Calculated properties

formula	symmetry	functional	volume [Å³/atom]
LiYbCd	P6̄m2	MACE-MPA-0 (machine-learned potential)	25.6
Cu2CaGeS2Se2	C2	HSE06 hybrid DFT	22.4